DFT results

According to evGW@r²SCAN, TlHfS₂Cl (P2₁/m, No. 11) (-3% uniaxial strain along [010]) has a calculated band gap Eg of 2.91 eV. At the LDA level, MoCu₂Al (P4mm, No. 99) shows a calculated band gap Eg of 0.00 eV.